{"compound": "reaction between surface-bound Al(C2H5) and H that leaves Al and C2H6 adsorbed on an Al3Ta(110) surface terminated by aluminum", "method": "r2SCAN+rVV10//rev-vdW-DF2", "remark": "the same calculation in rev-vdW-DF2 missed its lab check; a lower minimum lies just before the saddle", "transition-state energy relative to the separately adsorbed reactants [eV]": 1.35}
{"compound": "the reaction CH2CCC* + O* → CHCCC* + OH* on Ru(0001)", "method": "r2SCAN+rVV10//rev-vdW-DF2", "remark": "the same calculation in rev-vdW-DF2 missed its lab check", "transition-state energy relative to the separately adsorbed reactants [eV]": 1.80}